Calculations on the first TS of the aqueous Hf(OH)3-OHf(OH)3 + H3PO4 reaction (Hf-O bond breaking, cluster model of HfO2) (3 further explicit waters, etchant at 1 mol/L, a path on which the metal first binds the new group; at this point: Hf-O forms) with ωB97M-V/SMD//B3LYP-D4 yield a Hf-O Wiberg bond order (bond to the leaving group) of 0.51 and a bond order (Wiberg) of the nascent Hf–O bond of 0.06.